Calculated properties

CaLaRh4 (space group F-43m) / DFT-r2SCAN / interband imaginary permittivity ε″ at 0.5 eV: 48 / interband imaginary permittivity ε″ at 0.75 eV: 56 / interband imaginary permittivity ε″ at 1 eV: 63 / interband imaginary permittivity ε″ at 1.25 eV: 54 / interband imaginary permittivity ε″ at 1.5 eV: 40 / interband imaginary permittivity ε″ at 2 eV: 17
Co₈FeS₈ (space group Fm3̄m) / r²SCAN with spin–orbit coupling / Co orbital magnetic moment (spin quantization axis along a): 0.008 μB / Fe orbital magnetic moment (spin quantization axis along a): 0.003 μB
AgMnInCl₆ (space group P4₂nm) / r²SCAN+U / magnetic moment: 0.00 Bohr magnetons per atom
Y₄IrAl₁₂ (space group Im3̄m) / DFT-r2SCAN / formation energy: -0.59 eV per atom
InVTe₂O₈ (space group P2₁/c) / r²SCAN+rVV10 / mean In Bader volume: 11.4 Å3 / mean V Bader volume: 7.4 Å3 / mean Te Bader volume: 17.0 Å3 / mean O Bader volume: 14.2 Å3
Ac₆OsO₁₂ (space group R3̄) / DFT-HSE06 / calculated band-gap energy: 1.46 eV
Ca₂AlO₃Br (space group P4/nmm) / r²SCAN+rVV10 / me* in the ab plane: 0.61 mₑ / effective electron mass in the c direction: 41 mₑ
NbPd₁₄Au (space group P4/mmm) / DFT-r2SCAN / L* value: 86 / redness (a*): -1 / b* value: 4 / CIELAB chroma C*: 4
PtAsTe (space group P2₁3) / DFT-r2SCAN / formation energy: -0.38 eV per atom
Y₂RuIr₃P₄ (space group P4̄m2) / DFT-r2SCAN / ratio of absorption cross-section to particle volume for a small sphere suspended in water at wavelengths of 400 to 700 nm: 13 μm²/μm³ / ratio of absorption cross-section to particle volume for a small sphere suspended in water at wavelengths of 700 to 1350 nm: 7.0 μm²/μm³
CoGeO3 (space group C2/c) / r²SCAN+U shifted to the HSE06 gap / RI at 589 nm (vibration direction 26° from a): 1.94 / refractive index for 589 nm light polarised parallel to the b-axis: 1.95 / 589 nm refractive index for polarization 37° off the c-axis: 1.98
Y₃S₂ (space group R3̄m) / DFT-r2SCAN (remark: metallic, and in good metals electrons carry most of the heat) / K/μ: 1.69 / compressional wave velocity: 5.49 km/s / transverse sound velocity: 3.16 km/s / Debye-averaged speed of sound: 3.51 km/s / Debye temperature θD: 362 K / minimum lattice thermal conductivity κ_min: 0.79 W m⁻¹ K⁻¹